When a Zn atom (bonded to 4 O; 3.77 Å from the defect) at an O vacancy holding one H (charge -1; as H on metal; the missing O was bonded to 1 In, 1 Ga and 1 Zn; nearest metals Ga at 1.8 Å, Zn at 2.1 Å, In at 2.6 Å, Zn at 2.7 Å and Zn at 3.3 Å) in InGaZnO4 in the amorphous phase is calculated with r2SCAN (remark: not checked against measurements; a learned potential made the glass; it may ionize in a larger cell; metals trap two of the electrons, and in HSE06 such forms are almost never as stable as charge +1; includes a lasting rearrangement of the glass; without the cell's charged background, about 0.2 eV higher per unit of positive charge; with the core hole its sign may differ), the initial-state chemical shift of the Zn 1s binding energy from its mean in the defect-free film is -0.24 eV and the initial-state ΔBE(Zn 1s) vs. the same atom without the defect is -0.04 eV.

When the reaction O-H* + BuCHCH2 → O-(BuCHCH2·H)* (BuCHCH2 = 1-hexene) on methyl-functionalized amorphous SiO2 (model of SiOCH) with 2.8 Si-CH3/nm² and 1.4 OH/nm² (1.45 nm² cell, gas at 10 Pa) is calculated with transition-state theory on HSE06-D3(BJ)//r²SCAN+rVV10 (remark: r2SCAN+rVV10 missed its lab check on sticking probabilities; one patch of a glass that a learned potential made; the slab may have a lower form), the Arrhenius E_a of the reaction from the adsorbed state at 250 °C is 1.90 eV, the log10 of the rate constant from the adsorbed state in s⁻¹ at 250 °C is -6.7, the decadic logarithm of the reverse reaction rate constant, k in s⁻¹, at 250 °C is -8.6 and the log10 of the reactive sticking coefficient at 250 °C is -17.5.